Relaxed structures from a DFT study of Ta(CH3)3Cl2 adsorbed on Si-terminated TaSi2(10-12) precovered with 11.8 Si per nm²

They can include metastable forms and reference structures, such as a clean host or a free molecule. Learned potentials proposed many of the starting structures, and made any amorphous part.

A slab (C3Cl2H9Si78Ta28), relaxed in rev-vdW-DF2 with the first 45 atoms held:
120
Lattice="14.3049 0 0 -4.6427 10.6756 0 0 0 27.5" pbc="T T F"
Si 10.787 1.638 6
Si 6.519 2.264 6.038
Si -0.298 5.197 6
Si 9.74 5.822 6.038
Si 2.923 8.755 6
Si -1.344 9.381 6.038
Si 13.721 0.529 6.488
Si 2.636 4.087 6.488
Si 5.857 7.646 6.488
Ta 8.317 0.564 6.88
Si 4.068 1.101 6.86
Ta 11.538 4.123 6.88
Si 7.289 4.66 6.86
Ta 0.454 7.681 6.88
Si 10.509 8.218 6.86
Ta 0.257 3.004 7.31
Ta 3.478 6.563 7.31
Ta 6.698 10.121 7.31
Ta 1.67 0.107 7.74
Ta 4.891 3.665 7.74
Ta 8.112 7.224 7.74
Si 9.069 3.049 7.759
Si -2.015 6.607 7.759
Si 1.205 10.166 7.759
Si 12.182 1.921 8.132
Si 1.098 5.48 8.132
Si 4.319 9.038 8.132
Si 6.761 2.045 8.581
Si 2.493 2.671 8.62
Si 9.981 5.604 8.581
Si 5.714 6.229 8.62
Si -1.103 9.162 8.581
Si 8.935 9.788 8.62
Si 9.695 0.936 9.069
Si -1.389 4.494 9.069
Si 1.831 8.053 9.069
Si 0.042 1.508 9.442
Si 3.263 5.067 9.442
Si 6.483 8.625 9.442
Ta 4.291 0.971 9.461
Ta 7.512 4.53 9.461
Ta 10.733 8.088 9.461
Ta 10.536 3.411 9.891
Ta -0.548 6.97 9.891
Ta 2.672 10.528 9.891
Ta 11.939 0.516 10.346
Si 5.054 3.465 10.301
Si 8.272 7.015 10.323
Ta 4.079 7.633 10.331
Si -2.825 10.552 10.282
Ta 0.864 4.079 10.357
Si 8.181 2.292 10.713
Si 11.379 5.87 10.687
Si 0.297 9.416 10.689
Si 2.761 2.48 11.14
Si 5.973 6.023 11.143
Si 12.79 3.089 11.192
Si 9.2 9.6 11.151
Si 4.893 10.139 11.168
Si 1.686 6.638 11.265
Si 5.673 1.344 11.641
Si 8.88 4.9 11.686
Si -2.198 8.411 11.678
Ta 0.352 1.419 12.019
Ta 3.552 4.943 12.013
Si 10.336 1.923 12.117
Si -0.749 5.492 12.117
Ta 6.753 8.503 12.1
Si 2.443 9.016 12.083
Ta 3.231 0.234 12.353
Ta 6.528 3.794 12.414
Ta 9.665 7.41 12.505
Ta 11.13 4.448 12.814
Ta 7.845 0.871 12.917
Si 4.217 7.353 12.942
Ta 0.034 8.035 12.906
Si 12.122 0.33 12.964
Si 1.223 3.883 12.995
Si 4.212 2.646 13.221
Si -3.662 9.793 13.264
Si 7.36 6.191 13.357
Si 5.284 10.222 13.62
Si 0.874 10.425 13.627
Si 12.914 2.642 13.663
Si 8.953 3.221 13.686
Si -2.461 6.83 13.764
Si 1.945 1.716 14.209
Si 5.143 5.189 14.224
Si 8.383 8.992 14.275
Si 0.216 5.861 14.45
Si 2.242 7.848 14.373
Si 2.57 5.466 14.607
Si 5.888 7.732 14.679
Si -1.238 9.775 14.736
Si -0.283 0.698 14.777
Si 6.859 2.886 14.805
Si 9.309 6.193 14.837
Si -1.758 4.443 15.127
Si 3.694 9.575 15.325
Si 6.806 0.671 15.466
Si 3.781 2.584 15.548
Si 10.158 4.138 15.57
Si -1.179 7.556 15.586
Cl 11.012 0.385 16.327
H -3.501 8.704 16.266
Si 4.595 0.453 16.369
Si 4.018 4.817 16.374
Cl 8.581 7.079 16.85
Ta 8.239 9.705 16.927
C -3.896 9.45 16.972
H -3.249 10.339 16.971
H -0.073 1.473 17.631
H -3.822 8.99 17.983
C 13.548 0.761 18.113
H 12.67 1.316 18.477
H 6.427 8.29 18.456
C 7.25 8.977 18.712
H 14.071 0.342 18.991
H 6.835 9.84 19.256
H 7.946 8.442 19.379

A slab (C3Cl2H9Si78Ta28), relaxed in rev-vdW-DF2 with the first 45 atoms held:
120
Lattice="14.3049 0 0 -4.6427 10.6756 0 0 0 27.5" pbc="T T F"
Si 10.787 1.638 6
Si 6.519 2.264 6.038
Si -0.298 5.197 6
Si 9.74 5.822 6.038
Si 2.923 8.755 6
Si -1.344 9.381 6.038
Si 13.721 0.529 6.488
Si 2.636 4.087 6.488
Si 5.857 7.646 6.488
Ta 8.317 0.564 6.88
Si 4.068 1.101 6.86
Ta 11.538 4.123 6.88
Si 7.289 4.66 6.86
Ta 0.454 7.681 6.88
Si 10.509 8.218 6.86
Ta 0.257 3.004 7.31
Ta 3.478 6.563 7.31
Ta 6.698 10.121 7.31
Ta 1.67 0.107 7.74
Ta 4.891 3.665 7.74
Ta 8.112 7.224 7.74
Si 9.069 3.049 7.759
Si -2.015 6.607 7.759
Si 1.205 10.166 7.759
Si 12.182 1.921 8.132
Si 1.098 5.48 8.132
Si 4.319 9.038 8.132
Si 6.761 2.045 8.581
Si 2.493 2.671 8.62
Si 9.981 5.604 8.581
Si 5.714 6.229 8.62
Si -1.103 9.162 8.581
Si 8.935 9.788 8.62
Si 9.695 0.936 9.069
Si -1.389 4.494 9.069
Si 1.831 8.053 9.069
Si 0.042 1.508 9.442
Si 3.263 5.067 9.442
Si 6.483 8.625 9.442
Ta 4.291 0.971 9.461
Ta 7.512 4.53 9.461
Ta 10.733 8.088 9.461
Ta 10.536 3.411 9.891
Ta -0.548 6.97 9.891
Ta 2.672 10.528 9.891
Si 5.049 3.465 10.305
Si 8.243 7.003 10.284
Ta 4.08 7.638 10.33
Si -2.828 10.56 10.284
Ta 11.937 0.522 10.355
Ta 0.861 4.088 10.358
Si 8.184 2.294 10.722
Si 11.392 5.868 10.668
Si 0.306 9.412 10.698
Si 5.968 6.019 11.134
Si 9.188 9.609 11.138
Si 2.751 2.481 11.152
Si 12.787 3.103 11.199
Si 4.903 10.146 11.18
Si 1.688 6.649 11.287
Si 8.889 4.885 11.642
Si 5.678 1.347 11.653
Si -2.159 8.423 11.655
Ta 3.55 4.951 12.018
Ta 0.323 1.406 12.055
Si -0.74 5.501 12.137
Ta 6.769 8.495 12.083
Si 2.453 9.024 12.107
Si 10.364 1.94 12.153
Ta 9.718 7.379 12.328
Ta 3.223 0.229 12.362
Ta 6.517 3.807 12.423
Ta 11.102 4.504 12.84
Ta 7.862 0.886 12.939
Si 4.25 7.376 12.934
Ta 0.047 8.047 12.943
Si 12.112 0.294 13.021
Si 1.207 3.903 12.99
Si 4.197 2.652 13.234
Si -3.682 9.735 13.245
Si 7.401 6.188 13.294
Si 0.86 10.451 13.628
Si 12.867 2.65 13.655
Si 8.94 3.267 13.699
Si -2.443 6.878 13.704
Si 5.271 10.14 13.652
Si 1.93 1.709 14.195
Si 5.133 5.215 14.235
Si 8.483 8.709 14.338
Si 2.335 7.94 14.426
Si 0.18 5.846 14.498
Si 2.544 5.542 14.63
Si 9.344 6.359 14.73
Si 6 7.691 14.698
Si 13.909 0.512 14.766
Si 6.873 2.958 14.842
Si -1.267 9.805 14.769
Si -1.751 4.412 15.151
Si 6.775 0.727 15.441
Si 3.738 9.671 15.483
Si 3.712 2.603 15.56
Si 10.143 4.297 15.591
Si -1.262 7.596 15.589
H 9.948 1.434 16.268
H 11.211 0.171 16.413
Si 4.6 0.496 16.365
Si 3.997 4.834 16.377
C 10.448 0.743 16.965
H 10.978 1.373 17.715
H 2.974 7.894 17.82
H 1.875 9.312 17.8
Cl 5.99 8.374 18.058
C 2.81 8.907 18.22
Ta 4.564 10.203 18.289
Cl 7.809 1.383 18.571
H 2.649 8.807 19.317
C 5.294 10.363 20.325
H 6.382 10.542 20.304
H 9.452 0.505 20.876
H 5.127 9.416 20.863

A slab (C3Cl2H9Si78Ta28), relaxed in rev-vdW-DF2 with the first 45 atoms held:
120
Lattice="14.3049 0 0 -4.6427 10.6756 0 0 0 27.5" pbc="T T F"
Si 10.787 1.638 6
Si 6.519 2.264 6.038
Si -0.298 5.197 6
Si 9.74 5.822 6.038
Si 2.923 8.755 6
Si -1.344 9.381 6.038
Si 13.721 0.529 6.488
Si 2.636 4.087 6.488
Si 5.857 7.646 6.488
Ta 8.317 0.564 6.88
Si 4.068 1.101 6.86
Ta 11.538 4.123 6.88
Si 7.289 4.66 6.86
Ta 0.454 7.681 6.88
Si 10.509 8.218 6.86
Ta 0.257 3.004 7.31
Ta 3.478 6.563 7.31
Ta 6.698 10.121 7.31
Ta 1.67 0.107 7.74
Ta 4.891 3.665 7.74
Ta 8.112 7.224 7.74
Si 9.069 3.049 7.759
Si -2.015 6.607 7.759
Si 1.205 10.166 7.759
Si 12.182 1.921 8.132
Si 1.098 5.48 8.132
Si 4.319 9.038 8.132
Si 6.761 2.045 8.581
Si 2.493 2.671 8.62
Si 9.981 5.604 8.581
Si 5.714 6.229 8.62
Si -1.103 9.162 8.581
Si 8.935 9.788 8.62
Si 9.695 0.936 9.069
Si -1.389 4.494 9.069
Si 1.831 8.053 9.069
Si 0.042 1.508 9.442
Si 3.263 5.067 9.442
Si 6.483 8.625 9.442
Ta 4.291 0.971 9.461
Ta 7.512 4.53 9.461
Ta 10.733 8.088 9.461
Ta 10.536 3.411 9.891
Ta -0.548 6.97 9.891
Ta 2.672 10.528 9.891
Si 5.051 3.451 10.299
Ta 0.862 4.062 10.331
Si 8.244 7.008 10.286
Ta 4.086 7.627 10.316
Si -2.805 10.558 10.321
Ta 11.933 0.521 10.35
Si 8.17 2.296 10.712
Si 11.374 5.87 10.675
Si 0.296 9.412 10.689
Si 5.974 6.017 11.13
Si 9.183 9.601 11.134
Si 2.757 2.444 11.162
Si 12.781 3.1 11.205
Si 4.898 10.14 11.17
Si 1.699 6.622 11.268
Si 8.878 4.881 11.639
Si 5.653 1.325 11.655
Si -2.174 8.435 11.721
Ta 3.567 4.939 12.01
Ta 0.304 1.414 12.056
Si -0.759 5.5 12.065
Ta 6.76 8.492 12.089
Si 2.465 9.01 12.07
Si 10.353 1.934 12.151
Ta 6.495 3.797 12.4
Ta 9.698 7.373 12.357
Ta 3.19 0.229 12.515
Ta 7.833 0.885 12.919
Si 1.218 3.913 12.928
Ta 11.082 4.491 12.852
Si 4.288 7.363 12.919
Ta 0.096 7.993 12.891
Si 12.076 0.287 12.989
Si 4.192 2.648 13.256
Si 7.385 6.176 13.291
Si -3.766 9.731 13.283
Si 5.252 10.176 13.647
Si 0.848 10.408 13.555
Si 12.836 2.732 13.69
Si 8.904 3.26 13.663
Si -2.511 6.845 13.786
Si 1.782 1.792 14.209
Si 5.165 5.184 14.233
Si 0.23 5.683 14.334
Si 2.428 8.089 14.38
Si 8.423 8.694 14.363
Si 2.595 5.691 14.494
Si 13.752 0.666 14.707
Si 9.309 6.314 14.746
Si 5.989 7.668 14.718
Si 6.904 3.041 14.891
Si -1.798 4.59 15.183
Si -1.07 7.884 15.252
Si -2.09 10.099 15.329
Si 6.764 0.746 15.372
Si 3.506 2.841 15.523
Si 3.805 9.745 15.549
Si 10.104 4.246 15.626
Si 4.501 0.709 16.019
Si 3.978 5.013 16.361
H 1.583 7.997 16.756
H 11.024 7.442 16.884
H -4.11 9.976 16.854
C -3.148 10.503 16.943
H 1.329 0.913 17.009
Ta -0.912 8.924 17.595
C 0.989 7.939 17.688
C -2.643 7.586 17.768
H 0.819 6.864 17.889
H -2.206 6.603 18.03
H -2.76 10.228 17.952
Cl 4.512 0.626 18.289
H 1.598 8.342 18.515
H -3.272 7.895 18.617
Cl -1.011 8.724 19.941

A slab (C3Cl2H9Si78Ta28), relaxed in rev-vdW-DF2 with the first 45 atoms held:
120
Lattice="14.3049 0 0 -4.6427 10.6756 0 0 0 27.5" pbc="T T F"
Si 10.787 1.638 6
Si 6.519 2.264 6.038
Si -0.298 5.197 6
Si 9.74 5.822 6.038
Si 2.923 8.755 6
Si -1.344 9.381 6.038
Si 13.721 0.529 6.488
Si 2.636 4.087 6.488
Si 5.857 7.646 6.488
Ta 8.317 0.564 6.88
Si 4.068 1.101 6.86
Ta 11.538 4.123 6.88
Si 7.289 4.66 6.86
Ta 0.454 7.681 6.88
Si 10.509 8.218 6.86
Ta 0.257 3.004 7.31
Ta 3.478 6.563 7.31
Ta 6.698 10.121 7.31
Ta 1.67 0.107 7.74
Ta 4.891 3.665 7.74
Ta 8.112 7.224 7.74
Si 9.069 3.049 7.759
Si -2.015 6.607 7.759
Si 1.205 10.166 7.759
Si 12.182 1.921 8.132
Si 1.098 5.48 8.132
Si 4.319 9.038 8.132
Si 6.761 2.045 8.581
Si 2.493 2.671 8.62
Si 9.981 5.604 8.581
Si 5.714 6.229 8.62
Si -1.103 9.162 8.581
Si 8.935 9.788 8.62
Si 9.695 0.936 9.069
Si -1.389 4.494 9.069
Si 1.831 8.053 9.069
Si 0.042 1.508 9.442
Si 3.263 5.067 9.442
Si 6.483 8.625 9.442
Ta 4.291 0.971 9.461
Ta 7.512 4.53 9.461
Ta 10.733 8.088 9.461
Ta 10.536 3.411 9.891
Ta -0.548 6.97 9.891
Ta 2.672 10.528 9.891
Si 5.05 3.462 10.302
Si 8.244 7.005 10.284
Ta 4.082 7.638 10.332
Si -2.827 10.56 10.284
Ta 11.937 0.521 10.356
Ta 0.862 4.088 10.358
Si 8.184 2.293 10.719
Si 11.39 5.867 10.667
Si 0.303 9.412 10.702
Si 5.972 6.022 11.134
Si 9.189 9.606 11.139
Si 2.751 2.481 11.152
Si 12.787 3.103 11.196
Si 4.903 10.148 11.182
Si 1.688 6.649 11.289
Si 8.893 4.883 11.637
Si 5.673 1.349 11.652
Si -2.156 8.421 11.656
Ta 3.555 4.952 12.018
Ta 0.32 1.403 12.052
Si 10.366 1.939 12.149
Si -0.74 5.502 12.135
Ta 6.771 8.498 12.094
Si 2.453 9.022 12.106
Ta 9.718 7.376 12.328
Ta 3.221 0.226 12.363
Ta 6.515 3.805 12.413
Ta 11.103 4.502 12.842
Ta 7.852 0.891 12.933
Si 4.269 7.377 12.94
Si 12.127 0.295 13.02
Si 1.203 3.893 12.984
Ta 0.049 8.053 12.954
Si 4.195 2.653 13.238
Si -3.68 9.729 13.245
Si 7.407 6.182 13.289
Si 12.874 2.657 13.649
Si 0.859 10.463 13.636
Si 8.94 3.264 13.683
Si -2.447 6.88 13.7
Si 5.283 10.193 13.657
Si 1.909 1.689 14.188
Si 5.17 5.223 14.231
Si 8.488 8.7 14.343
Si 2.366 8.014 14.43
Si 2.535 5.598 14.523
Si 0.166 5.836 14.487
Si 9.355 6.337 14.725
Si 6.023 7.682 14.705
Si 13.908 0.504 14.777
Si 6.888 2.967 14.834
Si -1.264 9.809 14.779
Si -1.742 4.402 15.161
Si 6.778 0.745 15.454
Si 3.777 9.743 15.478
Si 3.68 2.568 15.552
Si 10.152 4.268 15.584
Si -1.27 7.593 15.587
Si 3.911 4.811 16.283
Si 4.597 0.491 16.396
H 1.072 4.73 17.128
H 4.851 7.617 17.42
Cl 1.802 7.635 17.731
H 1.876 3.462 18.101
C 1.567 4.518 18.088
H 5.778 6.409 18.346
C 4.861 7.015 18.34
H 0.798 4.647 18.883
Ta 3.031 5.961 18.857
H 4.908 7.719 19.201
Cl 4.187 4.266 19.93
H 1.731 7.601 20.705
C 2.341 6.691 20.778
H 1.749 5.908 21.281
H 3.215 6.901 21.417

A slab (C3Cl2H9Si78Ta28), relaxed in rev-vdW-DF2 with the first 45 atoms held:
120
Lattice="14.3049 0 0 -4.6427 10.6756 0 0 0 27.5" pbc="T T F"
Si 10.787 1.638 6
Si 6.519 2.264 6.038
Si -0.298 5.197 6
Si 9.74 5.822 6.038
Si 2.923 8.755 6
Si -1.344 9.381 6.038
Si 13.721 0.529 6.488
Si 2.636 4.087 6.488
Si 5.857 7.646 6.488
Ta 8.317 0.564 6.88
Si 4.068 1.101 6.86
Ta 11.538 4.123 6.88
Si 7.289 4.66 6.86
Ta 0.454 7.681 6.88
Si 10.509 8.218 6.86
Ta 0.257 3.004 7.31
Ta 3.478 6.563 7.31
Ta 6.698 10.121 7.31
Ta 1.67 0.107 7.74
Ta 4.891 3.665 7.74
Ta 8.112 7.224 7.74
Si 9.069 3.049 7.759
Si -2.015 6.607 7.759
Si 1.205 10.166 7.759
Si 12.182 1.921 8.132
Si 1.098 5.48 8.132
Si 4.319 9.038 8.132
Si 6.761 2.045 8.581
Si 2.493 2.671 8.62
Si 9.981 5.604 8.581
Si 5.714 6.229 8.62
Si -1.103 9.162 8.581
Si 8.935 9.788 8.62
Si 9.695 0.936 9.069
Si -1.389 4.494 9.069
Si 1.831 8.053 9.069
Si 0.042 1.508 9.442
Si 3.263 5.067 9.442
Si 6.483 8.625 9.442
Ta 4.291 0.971 9.461
Ta 7.512 4.53 9.461
Ta 10.733 8.088 9.461
Ta 10.536 3.411 9.891
Ta -0.548 6.97 9.891
Ta 2.672 10.528 9.891
Si 5.051 3.462 10.301
Ta 0.861 4.082 10.349
Si 8.242 7.004 10.283
Ta 4.083 7.636 10.329
Si -2.829 10.561 10.283
Ta 11.938 0.52 10.355
Si 8.186 2.295 10.718
Si 11.387 5.868 10.668
Si 0.306 9.411 10.704
Si 2.756 2.482 11.145
Si 5.969 6.022 11.137
Si 9.187 9.608 11.14
Si 12.788 3.102 11.201
Si 4.903 10.146 11.182
Si 1.691 6.645 11.29
Si 8.893 4.884 11.639
Si 5.675 1.347 11.655
Si -2.154 8.42 11.658
Ta 3.556 4.952 12.02
Ta 0.32 1.408 12.052
Si 10.365 1.937 12.149
Si -0.741 5.5 12.119
Ta 6.771 8.498 12.089
Si 2.468 9.021 12.114
Ta 9.71 7.379 12.331
Ta 3.226 0.232 12.358
Ta 6.521 3.805 12.407
Ta 11.105 4.494 12.838
Ta 7.858 0.892 12.93
Si 4.261 7.38 12.947
Si 12.129 0.292 13.022
Si 1.228 3.885 12.966
Ta 0.056 8.044 12.964
Si 4.2 2.651 13.237
Si 7.398 6.184 13.29
Si -3.682 9.732 13.251
Si 0.875 10.448 13.639
Si 12.859 2.64 13.66
Si 8.937 3.266 13.687
Si -2.481 6.867 13.693
Si 5.283 10.186 13.656
Si 1.908 1.69 14.188
Si 5.159 5.188 14.234
Si 8.462 8.706 14.34
Si 0.22 5.737 14.434
Si 2.352 8.045 14.479
Si 2.586 5.644 14.587
Si 9.345 6.355 14.738
Si 6.013 7.674 14.717
Si -1.285 9.826 14.736
Si 13.918 0.478 14.805
Si 6.874 2.97 14.832
Si -1.756 4.403 15.165
Si 6.805 0.743 15.46
Si -1.167 7.56 15.46
Si 3.794 9.733 15.502
Si 3.652 2.649 15.552
Si 10.138 4.282 15.591
Si 4.597 0.563 16.332
Si 3.997 4.879 16.367
Cl 1.084 8.423 17.229
Cl -3.57 8.582 17.226
H 1.624 0.737 17.259
Ta -1.265 9.183 17.748
C 2.304 0.436 18.072
H 2.871 1.309 18.425
H -1.787 6.639 18.612
H 1.656 0.115 18.912
C -1.455 7.535 19.164
H 4.813 0.354 19.379
C -0.256 10.027 19.53
H -0.518 7.314 19.69
H -2.236 7.773 19.906
H 0.542 9.36 19.881
H -1.016 10.106 20.326
